First-principles data

Q: What does PBE give for HfZr7C3N5 (Cm, #8)?
A: The ΔEf is -1.64 eV per atom.

Task: estimate the LDA result for an atomically thin sheet of Sn2S3Se (Pm, #6) (3 layers) (remark: doubtful: it includes the strain energy of another functional's geometry).
Answer: cleavage energy Ecl 0.18 J/m2

Task: estimate the PBEsol result for a neutral Se interstitial in MgZn5Se3Te3 (P3m1) (36-atom cell, from the pure elements).
Answer: ΔEf 0.76 eV

Q: What does LDA give for a neutral S vacancy defect (Vac_S) (site 1 of 4) in TaMo3S8 (Pmm2, #25) (24-atom cell)?
A: The electronic density of states near the Fermi level (within about 0.4 eV) is 0.342 states/eV per atom.